r2SCAN predicts that a Ga atom (bonded to 4 O; 3.61 Å from the defect) at interstitial H (charge -1; as H on metal; nearest metals In at 1.7 Å, Ga at 2.7 Å, Zn at 3.0 Å, Zn at 3.3 Å and Ga at 3.5 Å) in low-density amorphous InGaZnO₄ (5.24 g/cm³) (remark: not checked against measurements; a learned potential made the glass; usually not the lowest form at this charge; without the cell's charged background, about 0.2 eV higher per unit of positive charge; with the core hole its sign may differ) has an initial-state Ga 1s core-level binding energy shift relative to the Ga average in the defect-free film of 0.07 eV and a change in the atom's initial-state Ga 1s binding energy on introducing the defect of 0.02 eV.